Simulation summary

Crystal & Symmetry & Case & Functional & Remark & Result \\
\hline
rhombohedral GdTlSe$_{2}$(11$\bar{2}$0) surface & R$\bar{3}$m & 4.1 Å film & r²SCAN & - & ionisation energy 5.36 eV \\
SrSi2-type BaSi$_{2}$ & - & Cu replacing Si, 1 in 32 & PBEsol & - & calculated energy gap between occupied and unoccupied states 0.000 eV \\
monoclinic Mg$_{2}$HfTi$_{3}$O$_{10}$ & Cm & neutral vacant Ti site (site 3 of 3), 48-atom cell & HSE06 & - & average outward movement of the atoms coordinating the defect site 0.330 Å; maximum displacement of a host atom from its unrelaxed position 1.072 Å \\
cubic BaSnO$_{3}$ & Pm$\bar{3}$m & Ru replacing Sn, 1 in 8 & PBEsol & - & substitution energy E$_{sub}$ 2.87 eV \\
K2LiScCl6 & I4/m & - & HSE06 & - & calculated largest spacing between adjacent energy levels near the Fermi level 5.506 eV; calculated energy gap between occupied and unoccupied states 5.506 eV \\
monoclinic ordered AlAs$_{0.5}$Sb$_{0.5}$ & Pm & - & rSCAN & doubtful: it includes the strain energy of another functional's geometry & ΔH$_{f}$ -0.42 eV per atom \\
rhombohedral InGa$_{3}$As$_{3}$Sb & R3m & Si replacing Ga (site 1 of 3), 1 in 12 & r2SCAN+D3(BJ)+SOC & - & average DOS within approximately ±0.4 eV of the Fermi level 0.141 states/eV per atom \\
monoclinic Rb$_{2}$ThAg$_{2}$Se$_{4}$ & C2/m & - & SevenNet-l3i5 (machine-learned potential) & - & compression modulus 25 GPa \\
tetragonal Cs$_{2}$AgCuBr$_{6}$(100) surface & I4/mmm & 14.8 Å film & HSE06 & - & ionisation energy 6.79 eV \\
LiRuO3 & P21/m & - & mBEEF & doubtful: it includes the strain energy of another functional's geometry & ΔH$_{f}$ -1.44 eV per atom \\
tetragonal Cu$_{2}$InBi$_{2}$Se$_{2}$O$_{4}$ & I4/mmm & W replacing Bi, 1 in 8 & r²SCAN & - & average DOS within approximately ±0.4 eV of the Fermi level 0.166 states/eV per atom \\
orthorhombic Ca$_{2}$SiS$_{4}$ & Fddd & - & GW (G0W0 from PBEsol) & - & calculated E$_{gap}$ 4.18 eV \\
VW4Si3 & I4/mcm & (101) surface, 6.4 Å film & HSE06 & - & average DOS within approximately ±0.2 eV of the Fermi level 0.518 states/eV per atom \\
V3Cu2 & I4/mmm & - & HSE06 & doubtful: it includes the strain energy of another functional's geometry & ΔH$_{f}$ 0.04 eV per atom \\
rhombohedral Ga$_{5}$N$_{2}$As$_{2}$Sb(11$\bar{2}$0) surface & R3m & 3.7 Å film & r²SCAN & - & electron affinity (EA) 3.57 eV \\
monoclinic Zr$_{2}$Ti$_{3}$VN$_{8}$ & Cm & - & GFN1-xTB (tight binding) & doubtful: it relaxed to a cell whose proportions differ from the given one's by over 8% & mixing energy relative to ZrTi$_{2}$N$_{4}$ and ZrV$_{2}$N$_{4}$ in the Cmcm structure -38.99 meV atom⁻¹ \\
trigonal Pt$_{2}$Bi$_{3}$Te & P$\bar{3}$ & Pd replacing Pt (next to 6 Bi), 1 in 12 & vdW-DF3-opt1 & doubtful: it includes the strain energy of another functional's geometry & substitution energy E$_{sub}$ 0.18 eV \\
orthorhombic La$_{2}$Co$_{5}$B$_{4}$ & Fmmm & Pt replacing Co (site 1 of 3), 1 in 15 & PBEsol & - & substitution energy E$_{sub}$ -0.53 eV \\
tetragonal Mg$_{2}$CdZn$_{2}$Te$_{5}$(100) surface & I$\bar{4}$m2 & 4.4 Å film & HSE06 & - & calculated E$_{gap}$ 3.02 eV \\
LaSc2In3 & P4/mmm & (110) surface, 10.2 Å film & r²SCAN & - & surface formation energy 0.92 J m⁻² \\
orthorhombic Ba$_{2}$Pd$_{4}$ZnIn$_{3}$ & C222 & - & BEEF-vdW & - & average DOS within approximately ±0.4 eV of the Fermi level 0.521 states/eV per atom \\
rhombohedral La$_{3}$InO & R$\bar{3}$m & Ge replacing In, 1 in 7 & r²SCAN & - & average DOS within approximately ±0.4 eV of the Fermi level 0.713 states/eV per atom \\
trigonal MgSnCoF$_{6}$(11$\bar{2}$0) surface & P312 & 8.0 Å film & HISS & - & ionisation energy 7.61 eV \\
Co4N & Pm-3m & P substituting for N, 1 in 8 & r²SCAN & - & substitution energy E$_{sub}$ 1.72 eV \\